Q: What does r²SCAN+rVV10 give for the (110) face of H6Rb3Rh (Fm-3m) (12.2 Å film)?
A: The valence band maximum below the vacuum level is 3.65 eV.

Q: What does HSE06 give for the (100) face of Br2HK (I4/mcm) (10.9 Å film)?
A: The theoretical minimum vertical band gap is 5.604 eV.

Q: What does r²SCAN+rVV10 give for a neutral In interstitial in InAl5As5Sb (Cm) (36-atom cell)?
A: The theoretical largest Eg near the Fermi energy is 1.063 eV and the theoretical ε(lowest unoccupied) − ε(highest occupied) is 0.000 eV.

Task: estimate the r2SCAN result for the (110) face of CoCr2Se4 (C2/m) (10.2 Å film).
Answer: workfunction 5.23 eV